* InZnAuPd (space group F-43m, #216): r2SCAN meta-GGA E_f -0.35 eV atom⁻¹
* AgCaSb (space group F-43m, #216): r²SCAN+rVV10 E_f -0.74 eV atom⁻¹
* HgAl2O4 (space group I-4): r2SCAN meta-GGA E_f -2.38 eV atom⁻¹
* C12H11AgF3N3O3S2 (space group P-1, #2): r²SCAN+rVV10 E_f -0.37 eV atom⁻¹
* PaBa2K3O6 (space group C2/m, #12): r2SCAN meta-GGA E_f -2.75 eV atom⁻¹
* Hf4MgLa8O20 (space group Pm, #6): r2SCAN meta-GGA E_f -3.61 eV atom⁻¹
* ZrIr2 (space group I41/amd): r2SCAN meta-GGA E_f -0.86 eV atom⁻¹
* Ba2Ru2Ga5 (space group P4/mmm): r2SCAN meta-GGA E_f -0.44 eV atom⁻¹
* C17H13Cl2NO4 (space group P-1): r²SCAN+rVV10 E_f -0.22 eV atom⁻¹
* Th2Cd3Pb3 (space group Pmmm): r2SCAN meta-GGA E_f -0.30 eV atom⁻¹
* AlMn2Ti3 (space group P4/mmm, #123): r2SCAN meta-GGA E_f -0.25 eV atom⁻¹
* N2H7I (space group Pbcn, #60): r²SCAN+rVV10 E_f -0.45 eV atom⁻¹
* Tl3Ac2NpTe6 (space group C2/m): r²SCAN+rVV10 E_f -1.22 eV atom⁻¹
* SnRh15Ti4 (space group P4/mmm, #123): r2SCAN meta-GGA E_f -0.59 eV atom⁻¹
* InPd5LaP2 (space group P4/mmm, #123): r2SCAN meta-GGA E_f -0.87 eV atom⁻¹
* Ag4Mg2CaSr (space group R-3m, #166): r2SCAN meta-GGA E_f -0.23 eV atom⁻¹
* NbIrAl (space group P-62m): r2SCAN meta-GGA E_f -0.72 eV atom⁻¹
* AgK5Sb2 (space group R-3m, #166): r²SCAN+rVV10 E_f -0.52 eV atom⁻¹
* NpZn2I8 (space group C2/m, #12): r²SCAN+rVV10 E_f -0.82 eV atom⁻¹
* NiAg2K3Br9 (space group P21/m, #11): r²SCAN+U+rVV10 E_f -1.03 eV atom⁻¹
* Nb6RhC4 (space group Cmcm): r2SCAN meta-GGA E_f -0.62 eV atom⁻¹
* Co13Cr3 (space group Amm2, #38): r2SCAN meta-GGA E_f 0.13 eV atom⁻¹
* CuTmB5O10 (space group Ibam, #72): r²SCAN+U E_f -2.70 eV atom⁻¹
* Ga2BaTe2Se2 (space group Cccm, #66): r²SCAN+rVV10 E_f -1.08 eV atom⁻¹
* VTiB (space group Cmcm, #63): r2SCAN meta-GGA E_f -0.58 eV atom⁻¹
* Sc3B4 (space group Immm, #71): r2SCAN meta-GGA E_f -0.71 eV atom⁻¹
* In2MgBa2 (space group C2/m, #12): r2SCAN meta-GGA E_f -0.46 eV atom⁻¹
* SnSc3B (space group Pm-3m, #221): r2SCAN meta-GGA E_f -0.69 eV atom⁻¹
* RbAuF2 (space group P63/mmc): r2SCAN meta-GGA E_f -1.83 eV atom⁻¹
* Zn5HfSc2 (space group I4/mmm, #139): r2SCAN meta-GGA E_f -0.29 eV atom⁻¹
* Zn6MoTi (space group P4/mmm, #123): r2SCAN meta-GGA E_f -0.17 eV atom⁻¹
* Mo2Ra3O6N2 (space group R-3m, #166): r2SCAN meta-GGA E_f -2.29 eV atom⁻¹